Calculated properties

compound  space group  functional  result
AgGa4S7  Pmn21  hybrid DFT (HSE06)  max. abs. magnetic moment per S atom (within atomic spheres) 0.24 Bohr magnetons
BaUNbO6  P-31c  hybrid DFT (HSE06)  max. abs. magnetic moment per U atom (within atomic spheres) 0.88 Bohr magnetons
RbNa2SnF8  P2/m  hybrid DFT (HSE06)  max. abs. magnetic moment per F atom (within atomic spheres) 0.48 Bohr magnetons
MgZnRhO4  Imma  hybrid DFT (HSE06)  max. abs. magnetic moment per Rh atom (within atomic spheres) 0.58 Bohr magnetons